DFT results

## Ca3Ce2ZrN6 in C2/m, at 600 K
r2SCAN meta-GGA results
lattice thermal conductivity (a): 3.5 W/(m K)
lattice thermal conductivity (b): 3.3 W/(m K)
lattice thermal conductivity (c): 2.7 W/(m K)

## MoN₃Y in C2/c, at 300 K
r2SCAN meta-GGA results
lattice thermal conductivity: 6.0 W/(m K)
isotopically pure lattice thermal conductivity: 6.0 W/(m K)
lattice thermal conductivity in 100 nm grains: 4.3 W/(m K)
lattice thermal diffusivity: 2.9 mm²/s
isochoric heat capacity: 2.05 MJ/(m³ K)
heat capacity weighted anharmonic linewidth percent of frequency: 1.9